## Al2Pt5Zn in Cmmm, no. 65, constrained to the Ni5ZnAl2 lattice
LDA results
density of states within about 0.2 eV of the Fermi level: 0.121 states/eV per atom

## Al3Ru7 in C2/m, no. 12, at 8 gigapascals
TM results
density of states within about 0.2 eV of the Fermi level: 0.728 states/eV per atom

## Zr2TiWSi4 in Pm, +2.25% biaxial strain in the (001) plane, other dimensions held
rev-vdW-DF2 results
density of states within about 0.2 eV of the Fermi level: 0.590 states/eV per atom

## romarchite (stannous oxide), uniaxially strained by -2.4% along [110]
rSCAN results
density of states within about 0.2 eV of the Fermi level: 0.039 states/eV per atom

## Nb2WMo in Fm-3m
LDA+SOC results
density of states within about 0.2 eV of the Fermi level: 0.569 states/eV per atom
mean Fermi velocity: 8.153 10⁵ m/s

## S3Se3SnTi2 in P3m1, no. 156
r2SCAN+rVV10 results
density of states within about 0.2 eV of the Fermi level: 0.133 states/eV per atom

## Fe6PdPt in P-6m2, no. 187
PBEsol results
remark: doubtful: it relaxed to a cell whose proportions differ from the given one's by over 8%
density of states within about 0.2 eV of the Fermi level: 1.610 states/eV per atom
spin polarisation near the Fermi level: 59.53 %
largest spin moment on one atom: 1.251 μB

## Fe4MnNi3 in C2, no. 5
r²SCAN results
density of states within about 0.2 eV of the Fermi level: 0.703 states/eV per atom
spin polarisation near the Fermi level: -61.32 %
largest spin moment on one atom: 3.554 μB

## NbTe6Ti2 in C2/m, no. 12
TASK results
density of states within about 0.2 eV of the Fermi level: 0.533 states/eV per atom

## Pb3Si3Sn2 in Amm2, no. 38, ε_biax = -0.75% in the (001) plane
r²SCAN results
remark: doubtful: the k-mesh, or the interpolation on it, may be too coarse
density of states within about 0.2 eV of the Fermi level: 0.115 states/eV per atom

## GeMn2W in P4/mmm, no. 123, ε_biax = +0.75% in the (001) plane
r2SCAN-L results
density of states within about 0.2 eV of the Fermi level: 0.383 states/eV per atom
mean Fermi velocity: 3.648 10⁵ m/s
energy relative to the unstrained cell: 1.901 meV/atom
mean in-plane stress, positive in tension: 3.458 GPa

## Ir3P2 in P-4m2, no. 115
vdW-DF-cx results
density of states within about 0.2 eV of the Fermi level: 0.634 states/eV per atom

## CuIr3Si4Ti2 in P-4m2, no. 115
HSE06 results
density of states within about 0.2 eV of the Fermi level: 0.420 states/eV per atom
shear modulus (Hill average): 59.20 GPa
Young's modulus (Hill average): 161.1 GPa
elastic constant C11: 226.4 GPa
elastic constant C12: 181.8 GPa
elastic constant C13: 142.4 GPa

## Co3CuNb2 in R-3m, no. 166
MVS results
density of states within about 0.2 eV of the Fermi level: 1.335 states/eV per atom

## Co3Ni2 in P-3m1, no. 164
r2SCAN-L results
density of states within about 0.2 eV of the Fermi level: 1.036 states/eV per atom
spin polarisation near the Fermi level: -72.48 %
largest spin moment on one atom: 1.703 μB

## CuRhTi in Cmcm, no. 63
r²SCAN results
density of states within about 0.2 eV of the Fermi level: 0.391 states/eV per atom